Calculated properties

compound & space group & case & functional & computed band gap [eV] & expt. \\
\hline
In$_{4}$BP$_{2}$As$_{3}$ & #160 & - & HSE06 & 0.00 & - \\
MgCdO$_{2}$ & #59 & fixed MgZnO$_{2}$ cell & TASK & 2.98 & - \\
CaIn2SnO6 & R3 & at 6 GPa & HSE06 & 3.64 & - \\
PbLaAuSeTe$_{2}$ & #63 & - & TASK & 1.26 & - \\
Cs3RbTe2 & P-4m2 & +1.5% biaxial strain in the (001) plane & vdW-DF3-opt1 & 1.65 & - \\
AlN & #136 & under an applied pressure of 12 GPa & HSE06 & 5.60 & AlN (P63mc) at ambient pressure: band gap = 6.0 eV (direct) \\
CsCl-type CoFe & - & -3% (111) biaxial strain, out-of-plane dimension fixed & HSE06 & 0.00 & unstrained CoFe (phase not stated): band gap = 0 eV (metallic, no gap) \\
HfPt$_{2}$Au & #139 & - & HSE06 & 0.00 & - \\